r²SCAN predicts that the Oᵢ defect in MnP-type IrSi has a V(host + one O atom) − V(host) of 10.1 Å^3 and a change in total magnetic moment of the cell on adding one O atom of 0.00 Bohr magnetons.

r²SCAN gives the Oᵢ defect in Ti₃MoC₃ (space group Cmcm, no. 63) a V(host + one O atom) − V(host) of 1.6 Å^3 and a change in total magnetic moment of the cell on adding one O atom of 0.00 Bohr magnetons.

r²SCAN predicts that the Oᵢ defect in Ti₄MoC₄ (space group I4/m, no. 87) has a V(host + one O atom) − V(host) of -0.4 Å^3 and a change in total magnetic moment of the cell on adding one O atom of 1.44 Bohr magnetons.

r²SCAN gives the Oᵢ defect in Fe₄Pt (space group I4/m, no. 87) a V(host + one O atom) − V(host) of 11.5 Å^3 and a change in total magnetic moment of the cell on adding one O atom of 1.12 Bohr magnetons.